Computed values

monoclinic Mg2 Nb1 O3 [C2/m, monoclinic] | LAK (remark: doubtful: it includes the strain energy of another functional's geometry) | ΔH_f -2.33 eV atom⁻¹